Calculations on B-substituted wurtzite Ga0.75Sc0.25N (8.33% cation-site substitution) (fully relaxed, single Ga32Sc12B4N48 SQS, single domain) with r2SCAN (remark: not checked against measurements) yield an e33 piezoelectric coefficient of 1.47 C/m², an e31 piezoelectric coefficient of -0.40 C/m², an e15 piezoelectric coefficient of -0.24 C/m² and an effective piezoelectric stress coefficient e31,f of a clamped film of -1.01 C/m². With LDA, we obtain for wurtzite Al0.75Sc0.25N with As on 8.33% of the anion sites (stress-free, one quasi-random Al36Sc12N44As4 cell, single domain) (remark: not checked against measurements) an e33 piezoelectric coefficient of 2.52 C/m², an e31 piezoelectric coefficient of -0.67 C/m², an e15 piezoelectric coefficient of -0.25 C/m² and an effective piezoelectric stress coefficient e31,f of a clamped film of -1.93 C/m². With r2SCAN+rVV10, we obtain for Pca2_1 ZrO2:Sn with 6.25% Sn on the cation sublattice and 3.12% uncompensated O vacancies on the O sublattice (zero external stress, one Zr30Sn2O62 SQS supercell, one domain, index 1 for the long axis and 3 for the polar axis, pointing along P relative to fluorite) (remark: not checked against measurements) an e33 piezoelectric coefficient of -1.38 C/m², an e31 piezoelectric coefficient of -1.82 C/m², an e32 piezoelectric coefficient of -2.12 C/m², an e15 piezoelectric coefficient of -0.34 C/m² and an e24 piezoelectric coefficient of 0.68 C/m². With r2SCAN+rVV10, we obtain for Pca21-phase ZrO2 doped with 6.25% Al and 6.25% Sc (cation-site basis) and containing 3.12% compensating O vacancies (O-site basis) (zero external stress, one Zr28Al2Sc2O62 SQS supercell, one domain, index 1 for the long axis and 3 for the polar axis, pointing along P relative to fluorite) (remark: not checked against measurements; a more distorted form of the stress-free polar phase is lower) an e33 piezoelectric coefficient of -2.08 C/m², an e31 piezoelectric coefficient of -0.17 C/m², an e32 piezoelectric coefficient of -1.65 C/m², an e15 piezoelectric coefficient of 0.05 C/m² and an e24 piezoelectric coefficient of 0.92 C/m². Calculations on wurtzite AlN with Mg on 16.7% of the cation sites and Zr on 16.7% of the cation sites ((0001) film at -2% biaxial strain, one quasi-random Al32Mg8Zr8N48 cell, single domain) with PBEsol (remark: not checked against measurements) yield an e33 piezoelectric coefficient of 1.89 C/m², an e31 piezoelectric coefficient of -0.75 C/m², an e15 piezoelectric coefficient of -0.49 C/m² and an effective piezoelectric stress coefficient e31,f of a clamped film of -1.63 C/m². Calculations on (Mg, Zr)-codoped w-GaN with Mg on 16.7% and Zr on 16.7% of cation sites ((0001) film, 0% epitaxial strain, one Ga32Mg8Zr8N48 SQS supercell, single-domain state) with r2SCAN+rVV10 (remark: not checked against measurements) yield an e33 piezoelectric coefficient of 1.83 C/m², an e31 piezoelectric coefficient of -0.52 C/m², an e15 piezoelectric coefficient of -0.29 C/m² and an effective piezoelectric stress coefficient e31,f of a clamped film of -1.36 C/m². With HSE06, we obtain for Pca2₁ ZrO2 with Y on 12.5% and Ta on 12.5% of the cation sites (zero external stress, one Zr24Y4Ta4O64 SQS supercell, one domain, index 1 for the long axis and 3 for the polar axis, pointing along P relative to fluorite) (remark: not checked against measurements) an e33 piezoelectric coefficient of -1.72 C/m², an e31 piezoelectric coefficient of -2.65 C/m², an e32 piezoelectric coefficient of -1.96 C/m², an e15 piezoelectric coefficient of -0.41 C/m² and an e24 piezoelectric coefficient of 0.63 C/m². Calculations on wurtzite AlN with Si on 6.25% of the cation sites and compensating vacancies on 2.08% of the cation sites (stress-free, one quasi-random Al44Si3N48 cell, single domain) with r2SCAN (remark: not checked against measurements) yield an e33 piezoelectric coefficient of 1.46 C/m², an e31 piezoelectric coefficient of -0.56 C/m², an e15 piezoelectric coefficient of -0.31 C/m² and an effective piezoelectric stress coefficient e31,f of a clamped film of -0.96 C/m². Calculations on La-substituted wurtzite GaN (8.33% cation-site substitution) ((0001) film, +2% epitaxial strain, one Ga44La4N48 SQS supercell, single-domain state) with PBEsol (remark: not checked against measurements) yield an e33 piezoelectric coefficient of 1.18 C/m², an e31 piezoelectric coefficient of -0.30 C/m², an e15 piezoelectric coefficient of -0.23 C/m² and an effective piezoelectric stress coefficient e31,f of a clamped film of -0.66 C/m². With LDA, we obtain for Sc-substituted wurtzite AlN (33.3% cation-site substitution) (fully relaxed, single Al32Sc16N48 SQS, single domain) an e33 piezoelectric coefficient of 2.85 C/m², an e31 piezoelectric coefficient of -0.83 C/m², an e15 piezoelectric coefficient of -0.26 C/m² and an effective piezoelectric stress coefficient e31,f of a clamped film of -2.99 C/m². With HSE06, we obtain for Pca2₁ ZrO2 with Ca on 3.12% and Ta on 6.25% of the cation sites (zero external stress, one Zr29Ta2CaO64 SQS supercell, one domain, index 1 for the long axis and 3 for the polar axis, pointing along P relative to fluorite) (remark: not checked against measurements) an e33 piezoelectric coefficient of -1.38 C/m², an e31 piezoelectric coefficient of -2.15 C/m², an e32 piezoelectric coefficient of -1.77 C/m², an e15 piezoelectric coefficient of -0.32 C/m² and an e24 piezoelectric coefficient of 0.67 C/m². Calculations on (Sr, Zr)-codoped w-AlN with Sr on 8.33% and Zr on 8.33% of cation sites (fully relaxed, single Al40Sr4Zr4N48 SQS, single domain) with r2SCAN (remark: not checked against measurements) yield an e33 piezoelectric coefficient of 1.42 C/m², an e31 piezoelectric coefficient of -0.56 C/m², an e15 piezoelectric coefficient of -0.38 C/m² and an effective piezoelectric stress coefficient e31,f of a clamped film of -1.09 C/m². Calculations on polar orthorhombic (Pca21) HfO2 with Ca on 9.38% of the cation sites and compensating vacancies on 4.69% of the O sites (zero external stress, one Hf29Ca3O61 SQS supercell, one domain, index 1 for the long axis and 3 for the polar axis, pointing along P relative to fluorite) with r2SCAN (remark: not checked against measurements; the polar phase is strongly distorted; a more distorted form of the stress-free polar phase is lower) yield an e33 piezoelectric coefficient of -0.45 C/m², an e31 piezoelectric coefficient of -0.08 C/m², an e32 piezoelectric coefficient of -1.20 C/m², an e15 piezoelectric coefficient of 0.22 C/m² and an e24 piezoelectric coefficient of 0.52 C/m². Calculations on (In, Gd)-codoped w-AlN with In on 4.17% and Gd on 4.17% of cation sites (fully relaxed, single Al44In2Gd2N48 SQS, single domain) with r2SCAN+rVV10 (remark: not checked against measurements) yield an e33 piezoelectric coefficient of 1.52 C/m², an e31 piezoelectric coefficient of -0.61 C/m², an e15 piezoelectric coefficient of -0.35 C/m² and an effective piezoelectric stress coefficient e31,f of a clamped film of -1.08 C/m². Calculations on polar orthorhombic (Pca21) ZrO2 with Mn on 3.12% of the cation sites and compensating vacancies on 1.56% of the O sites (zero external stress, one Zr31MnO63 SQS supercell, one domain, index 1 for the long axis and 3 for the polar axis, pointing along P relative to fluorite) with HSE06 (remark: not checked against measurements) yield an e33 piezoelectric coefficient of -1.21 C/m², an e31 piezoelectric coefficient of -1.80 C/m², an e32 piezoelectric coefficient of -1.72 C/m², an e15 piezoelectric coefficient of -0.29 C/m² and an e24 piezoelectric coefficient of 0.61 C/m². Calculations on wurtzite Al0.75Sc0.25N with Y on 8.33% of the cation sites ((0001) film at -2% biaxial strain, one quasi-random Al32Sc12Y4N48 cell, single domain) with PBEsol (remark: not checked against measurements) yield an e33 piezoelectric coefficient of 1.96 C/m², an e31 piezoelectric coefficient of -0.79 C/m², an e15 piezoelectric coefficient of -0.46 C/m² and an effective piezoelectric stress coefficient e31,f of a clamped film of -1.84 C/m².